crystal	case	functional	remark	diagonal component of the surface stress tensor along the 5.06 Å cell edge (tension positive) [N/m]	τ⊥ (surface stress normal to the 5.06 Å cell edge, tension positive) [N/m]	absolute shear surface stress along the 5.06 Å lattice vector [N/m]
a free-standing (110) film of 6 cation layers cut from tetragonal (P42/nmc) Hf0.5Zr0.5O2	indexed on a 3.6 × 3.6 × 5.2 Å cell, Hf and Zr in alternate planes, with 1 HF taken up on each face per 26 Å² cell	r2SCAN+rVV10	not checked against measurements; it may have no barrier to the lower form; only metastable	1.93	3.77	0.00
freestanding (100)-oriented ZrO2 thin film 6 cation layers thick, cut from the ferroelectric orthorhombic Pca2_1 phase	polar c axis, 1×2 supercell, clean surfaces	r2SCAN+rVV10	not checked against measurements	0.78	0.80	5.51